{"compound": "α-Al2O3", "system": "point defect Ru_Al, charge +1, spin 1, about C1 symmetry, nucleus: O with 3 Al at 1.89 to 2.06 Å and 1 Ru at 1.98 Å, 1.98 Å from the atom with the most spin", "method": "hybrid DFT (HSE06)", "smallest-magnitude principal value of the ¹⁷O hyperfine tensor [MHz]": -1.21, "principal component of A(¹⁷O) with the second-largest magnitude [MHz]": 3.27, "largest-magnitude principal value of the ¹⁷O hyperfine tensor [MHz]": -10.1, "core correction A1c to the ¹⁷O Fermi-contact hyperfine coupling [MHz]": 2.91}
{"compound": "a-SiO2 with OH coverage of 4.1 nm⁻²", "system": "C atom (in C4H10AlO; bonded to 3 H and Al) of reacted AlMe2(OiPr) (split into C4H10AlO (on O) and CH3 (on Si)), surface concentration Γ = 0.69 nm⁻²", "method": "PBEsol ΔSCF on r2SCAN+rVV10 geometries", "remark": "not checked against measurements; one small patch, and a learned potential made the glass; the surface is metastable, as it has a lower form; other products may be lower", "C 1s core-electron binding energy shift (ΔCEBE) relative to C attached to 3 H and Al in an isolated (CH3)2AlOCH(CH3)2 molecule [eV]": 0.02}
{"compound": "surface reaction CCHCHCHCC(ads) + O(ads) → CCCHCHCC(ads) + OH(ads) on Ir(100)", "method": "optB88-vdW//rev-vdW-DF2", "remark": "the same calculation in rev-vdW-DF2 missed its lab check", "activation barrier from reactants adsorbed at infinite separation [eV]": 1.58}
{"compound": "Ti(CH3)Cl3 + HCOOH → Ti(HCOO)Cl3 + CH4 (gas-phase protonolysis)", "method": "CCSD(T)//ωB97X-D3(BJ)", "remark": "the same calculation in ωB97M-V missed its lab check on activation energies; its basis overbinds saddles with such heavy atoms, so the barrier is probably too low", "enthalpic barrier at 298 K from infinitely separated reactants along the singlet reaction path [kJ mol⁻¹]": 25.2}
{"compound": "amorphous multicomponent oxide with In, Ga and Zn cations in a mole ratio of 2:1:1", "system": "O atom (bonded to 4 In at 2.09 to 2.53 Å), defect-free, melt-quenched sample 8", "method": "HSE06 on r2SCAN geometries", "remark": "such values missed their lab check; a learned potential made the glass", "¹⁷O quadrupolar coupling constant C_Q [MHz]": -3.31}
{"compound": "interstitial H in non-crystalline In-Sn oxide of metal ratio In:Sn = 9:1", "system": "structure 3, 153 atoms per cell", "method": "DFT (r2SCAN)", "remark": "a learned potential made the glass; the activation energy is too high, to judge by measurements on In-Ga-Zn oxides", "activation energy for long-range migration out of the deepest trap site, charge +1 [eV]": 1.33}
{"compound": "gaseous SiOClBr", "system": "name: bromochlorooxosilicon", "method": "binary-encounter-Bethe (BEB) theory on G0W0 levels//ωB97X-D3(BJ)", "remark": "not checked against measurements", "total EI cross section (12 eV) [Å²]": 0.0776, "total EI cross section (15 eV) [Å²]": 1.25, "total EI cross section (20 eV) [Å²]": 3.98, "total EI cross section (30 eV) [Å²]": 7.65, "total EI cross section (50 eV) [Å²]": 10.7, "total EI cross section (70 eV) [Å²]": 11.2}
{"compound": "Ge at the (11-22)[1-100] symmetric tilt grain boundary in hcp Ru", "system": "substituting for Ru 1.2 Å from the boundary plane, one solute atom per 0.95 nm²", "method": "DFT (r2SCAN)", "remark": "this method missed its lab check", "energy of the segregated solute minus that of the solute on a substitutional site in bulk Ru [eV]": -0.36}
{"compound": "β-Si3N4 (0001) surface with NH2 and NH densities of 6.0 and 6.0 nm⁻², respectively", "system": "reaction CoCp(CO)2 → Co(C5H5)(CO)* + CO (neutral ligand's displacement), cell cross-section 1.50 nm² parallel to the surface", "method": "transition-state theory on r2SCAN+rVV10", "remark": "not checked against measurements; a spin crossing wasn't calculated; its electronic state is in doubt", "log₁₀ of the first-order rate constant for reaction from the adsorbed state, in s⁻¹, at 300 °C": 0.2, "log₁₀ of the first-order rate constant for reaction from the adsorbed state, in s⁻¹, at 400 °C": 2.1}
{"compound": "gas-phase dissociative ionization e⁻ + MoEtCl4 → MoCl4 + C2H5⁺ + 2 e⁻", "method": "CCSD(T)//ωB97X-D3(BJ)", "remark": "not checked against measurements; some of this molecule's thresholds have a large triples correction", "thermochemical threshold at 0 K [eV]": 9.16}
{"compound": "amorphous Ga-Zn-O with Ga:Zn = 1:2", "system": "Zn atom (bonded to 3 O and 1 H; to 4 O without the defect; 1.75 Å from the defect) at an O vacancy holding one H (charge +1; as H on metal; the missing O was bonded to 1 Ga and 2 Zn; nearest metals Ga at 1.8 Å, Zn at 1.9 Å, Zn at 2.6 Å, Zn at 3.4 Å and Ga at 3.4 Å)", "method": "DFT (r2SCAN)", "remark": "such values missed their lab check; a learned potential made the glass", "⁶⁷Zn quadrupole coupling constant (C_Q) [MHz]": -11.6, "EFG tensor asymmetry": 0.07}
{"compound": "the product complex of the gas-phase protolysis TiH3I + H2 → TiH4 + HI", "system": "singlet", "method": "ωB97M-V//ωB97X-D3(BJ)", "remark": "not checked against measurements", "298 K enthalpy referenced to the isolated reactants [kJ mol⁻¹]": 155.9}